DFT results

the gas-phase dissociation FeI(CO)3⁻ → Fe(CO)3⁻ + I by ωB97M-V//ωB97X-D3(BJ) (remark: not checked against measurements; a ground state's spin is unsure) -> 0 K dissociation energy 3.73 eV
decomposition of adsorbed C5H5 to adsorbed cyclo[CCHCHCHCH] and adsorbed H over Hf/N-terminated HfN(100) by harmonic transition-state theory on rev-vdW-DF2 (remark: this method missed its lab check on barriers; the program warned about an electronic state) -> log10 of the forward rate constant in s⁻¹ at 200 °C -3.6, log10 of the forward rate constant in s⁻¹ at 300 °C -0.8, log10 of the forward rate constant in s⁻¹ at 400 °C 1.1, log10 of the reverse rate coefficient in s⁻¹ per surface site at 300 °C, for unit coverages of the reacting species 1.6
the gas-phase dissociative ionization e⁻ + Et2S → CH3CH2S + C2H5⁺ + 2 e⁻, parent molecule: diethyl sulfide by r²SCAN-D4//ωB97X-D3(BJ) (remark: not checked against measurements) -> thermodynamic threshold energy at 0 K 11.05 eV
SF6/α-quartz SiO2(0001), geminal silanol density 9.7 nm⁻², 0.70 intact molecules per nm² by r²SCAN+rVV10 -> energy cost of deforming the surface to its adsorbed geometry 0.00 eV, energy cost of distorting the adsorbate from its free geometry to its adsorbed geometry 0.00 eV, interaction energy of the deformed adsorbate and surface -0.29 eV, change in nonlocal dispersion energy on adsorption -0.20 eV
gaseous RhH(NH2)Cl3 by r²SCAN-D4//ωB97X-D3(BJ) (remark: the singlet is spin-contaminated, so the true gap may be twice this; a species has a lower, rearranged form) -> singlet–triplet splitting E(S) − E(T) 11.1 kJ/mol
polar orthorhombic (Pca21) ZrO2 with uncompensated vacancies on 1.56% of the O sites, stress-free, Zr32O63 cell, uniform polarization reversal with oxygen crossing the cation planes, through Pbcm by HSE06 on r²SCAN+rVV10 geometries -> calculated E_gap (at the transition state) 2.54 eV
gas-phase FeF(CO)3 fragmentation yielding FeF(CO)2 and CO by PBE0-D3(BJ)//ωB97X-D3(BJ) (remark: not checked against measurements; a ground state's spin is unsure) -> BDE at 0 K 0.84 eV
Pd adatom on Pd(1 ML)/Cu(111), pseudomorphic by transition-state theory on PBEsol (remark: not checked against measurements; the adatom is metastable, as it's lower once it enters or rearranges the surface; the added element's arrangement is assumed; the prefactor is assumed, and may be tenfold off; only a scale, as the barrier is under 3 kT) -> hopping rate per path in the easiest direction at 100 °C 4.1e+11 s⁻¹, hopping rate per path in the easiest direction at 250 °C 1.3e+12 s⁻¹, hopping rate per path in the easiest direction at 400 °C 2.7e+12 s⁻¹
amorphous InGaZnO4 of low density (5.53 g/cm³), Ga atom (bonded to 4 O; to 5 O without the defect; 2.34 Å from the defect) at an O vacancy (charge 0; the missing O was bonded to 1 In, 2 Ga and 1 Zn; nearest metals Zn at 1.5 Å, Ga at 1.7 Å, Ga at 2.3 Å, In at 2.4 Å and Ga at 3.7 Å) by r2SCAN (remark: such values missed their lab check; a learned potential made the glass) -> C_Q(⁷¹Ga) 17.5 MHz, EFG asymmetry parameter η 0.54
F-loss channel forming ZrFCl2⁻ in DEA to gaseous ZrF2Cl2 by CCSD(T)//ωB97X-D3(BJ) (remark: not checked against measurements; a ground state's spin is unsure) -> thermodynamic threshold energy at 0 K 5.23 eV
amorphous Al2O3 with 7.2 OH per nm², MoO2Cl2 adsorbed on a full inhibitor layer of aniline (bound by aniline + OH* → C6H6N* + H2O; 4.5 per nm²), 1.11 nm² cell by r²SCAN+rVV10 (remark: not checked against measurements; one patch of a glass that a learned potential made; the slab has a lower form) -> adsorption energy for molecular (undissociated) adsorption, negative if favorable -0.31 eV
gaseous InF(OH)2, name: fluorodihydroxoindium by ωB97M-V//ωB97X-D3(BJ) -> E(cation//cation) − E(cation//neutral) -1.08 eV, ΔE_relax (anion, neutral geometry → anion geometry) -0.99 eV
NH2/NH-terminated amorphous Si3N4 (4.3 NH2/nm², 4.3 NH/nm²), bis(cyclopentadienyl)dimethylhafnium adsorbed on a full inhibitor layer of acetic acid (bound by AcOH + NH2* → C2H3O2* + NH3; 4.3 per nm²), cell footprint 1.16 nm² by ωB97M-V//r²SCAN+rVV10 (remark: not checked against measurements; one patch of a glass that a learned potential made; the slab has a lower form) -> adsorption energy for molecular (undissociated) adsorption, negative if favorable -1.00 eV
an O vacancy near the interface of amorphous SiO2 on amorphous InGaZnO4 (model 2), 0.5 Å into the amorphous InGaZnO4 from interface 1, total charge +2, reaction: H in the O vacancy + H on a nearby anion → the vacancy + H2 by HISS + transition-state theory with a kT/h prefactor (remark: one path at one site in one model; an end point may not be fully relaxed; the reactants have a lower arrangement; not checked against measurements) -> base-10 logarithm of the zero-point-corrected forward rate in s⁻¹ at 125 °C 1.5, base-10 logarithm of the zero-point-corrected forward rate in s⁻¹ at 400 °C 6.4
polar orthorhombic (Pca21) ZrO2 with Ga on 6.25% of the cation sites and compensating vacancies on 1.56% of the O sites, (111) film at +3% biaxial strain, one quasi-random Zr30Ga2O63 cell, single domain, axis 1 the long one and 3 along the polarization as counted from fluorite by r²SCAN+rVV10 (remark: not checked against measurements; the polar phase is strongly distorted) -> stiffness matrix element C44 66 GPa, stiffness matrix element C55 17 GPa, stiffness matrix element C66 74 GPa
amorphous Ga-Zn oxide (Ga:Zn = 1:5), Zn atom (with a share of the trapped electrons; neighbours O at 1.95 and 1.99 Å; nearest metal Zn at 2.39 Å; 1.36 Å from the defect) at an O vacancy (charge 0; the missing O was bonded to 4 Zn; nearest metals Zn at 1.4 Å, Zn at 1.9 Å, Zn at 1.9 Å, Ga at 3.3 Å and Zn at 3.5 Å) by r2SCAN (remark: such values missed their lab check; a learned potential made the glass) -> zinc-67 quadrupolar coupling C_Q 39.5 MHz, EFG asymmetry parameter η 0.77
an isolated pair of neutral Kr and Sn atoms, lowest electronic state found, relative to the separate atoms by scalar-relativistic MP2 (remark: not checked against measurements) -> E_int at R = 0.9 Å 343.9 eV, E_int at R = 1 Å 219.3 eV, E_int at R = 1.1 Å 144.8 eV, E_int at R = 1.2 Å 98.24 eV, E_int at R = 1.3 Å 67.75 eV, E_int at R = 1.4 Å 47.09 eV
elementary step CCHCHC* + O* → CCHCC* + OH* on Mo(110) by RPBE//rev-vdW-DF2 -> reaction barrier referenced to the separately adsorbed reactants 2.34 eV
amorphous MoO3 with 4.1 × 10¹⁴ OH/cm² (model of Mo native oxide), trichloro(cyclopentadienyl)hafnium adsorbed, A = 1.46 nm², P = 10 Pa by transition-state theory on rev-vdW-DF2//r²SCAN+rVV10 (remark: not checked against measurements; one patch of a glass that a learned potential made) -> log10 of the equilibrium site occupancy (fraction of sites) by the intact molecule at 250 °C, neglecting reactions -6.1
Zr3Te (I-4, tetragonal), r2SCAN-optimized geometry by r2SCAN -> specific Sharvin conductance, (001) plane 0.150 ×10¹⁵ S/m², specific Sharvin conductance, (100) plane 0.181 ×10¹⁵ S/m², specific Sharvin conductance, (110) plane 0.185 ×10¹⁵ S/m², specific Sharvin conductance, (101) plane 0.162 ×10¹⁵ S/m², specific Sharvin conductance, (111) plane 0.169 ×10¹⁵ S/m²
bare (-111) surface of monoclinic HfO2, F atom (bonded to C, and to Hf of the surface; one of 2 alike) of intact adsorbed octafluorocyclobutane, coverage = 0.76/nm2 by r²SCAN+rVV10 -> F-C bond distance 1.35 Å, F–Hf bond length to the surface 2.66 Å, perpendicular height above the outermost heavy atom of the adsorbate-free substrate 1.6 Å
scandium digermanide (Cmcm, orthorhombic), single-crystalline, specularity parameter p = 0, average over crystal orientations by PBEsol + a Boltzmann size-effect model (remark: not checked against measurements; its bulk resistivity comes from a calculation that missed its lab check) -> 295 K resistivity of a square nanowire, 5 nm × 5 nm cross-section 43.5 μΩ-cm, 295 K resistivity of a square nanowire, 10 nm × 10 nm cross-section 30.1 μΩ-cm, 295 K resistivity of a square nanowire, 20 nm × 20 nm cross-section 23.3 μΩ-cm, 295 K resistivity of a square nanowire, 50 nm × 50 nm cross-section 19.5 μΩ-cm
the fourth transition state in the aqueous cleavage of the Si-O bond of Si(OH)2F-OSi(OH)3 (a cluster model of SiO2) by water (helped by NH4⁺), 3 further explicit waters, etchant at 1 mol/L, associative path; at this point: Si-O breaks by B3LYP-D4/C-PCM -> internuclear distance of the scissile Si–O bond to the leaving group 2.271 Å, imaginary-mode frequency νi (magnitude) 132 cm-1
CoCp(CO)2 adsorbed on bare Si0.5Ge0.5(100), with buckled dimers (p(2×2)), 0.82 intact molecules per nm² by r²SCAN+rVV10 (remark: partly dissociated, with a bond stretched by over 18%; one random arrangement of the alloy) -> energy cost of deforming the surface to its adsorbed geometry 0.77 eV, energy cost of distorting the adsorbate from its free geometry to its adsorbed geometry 2.14 eV, interaction energy of the deformed adsorbate and surface -4.49 eV, change in nonlocal dispersion energy on adsorption -0.48 eV